{"compound": "Cu", "space_group": "Fm-3m", "system": "decohesion at a (111) layer of aluminum atoms substituting for copper, 9.04 Al per nm² or 1 per 2 primitive cells of the plane, neutral cell, cut between atomic planes 2.06 Å apart", "method": "r2SCAN+rVV10 on r2SCAN geometries", "remark": "not checked against measurements", "change in unrelaxed cleavage energy per Al atom with respect to the pristine crystal [eV]": -0.31, "rigid-block cohesive strength estimated at the separation of maximum traction in r2SCAN [GPa]": 22.2, "relative change in maximum cleavage stress with respect to the pristine crystal, estimated at the separation where the r²SCAN traction peaks [%]": -8.0}
{"compound": "Ru", "space_group": "P63/mmc", "system": "decohesion at a (0001) layer of aluminum atoms substituting for ruthenium, 15.79 Al per nm² or 1 per primitive cell of the plane, neutral cell, cut between atomic planes 2.13 Å apart", "method": "RPBE on rescaled r2SCAN geometries", "remark": "not checked against measurements", "change in unrelaxed cleavage energy per Al atom with respect to the pristine crystal [eV]": -0.21, "rigid-block cohesive strength estimated at the separation of maximum traction in r2SCAN [GPa]": 33.5, "relative change in maximum cleavage stress with respect to the pristine crystal, estimated at the separation where the r²SCAN traction peaks [%]": -1.7}